First-principles data

Crystal  Symmetry  observed  Functional  Bulk modulus K [GPa]
Pt2HgTe3  P-3m1  -  MACE-MPA-0 (machine-learned potential)  51
YGa5N6  P-3m1  -  PET-OMAD-S (machine-learned potential)  197
VSiC2  P63mc  -  PET-MAD-S 1.6 (machine-learned potential)  217
delta-HfN  -  bulk modulus = 306 GPa (rock salt)  GGA-PBE  270
rhombohedral Cu4ZrLu2Ca  R-3m  -  MACE-MPA-0 (machine-learned potential)  67
antiperovskite PdFe3N  -  -  SevenNet-0 (machine-learned potential)  229
γ-CuI  F-43m  bulk modulus = 35.5 GPa  PBE+D3  46
cubic Ca3PF3  Pm-3m  -  GGA-PBEsol  51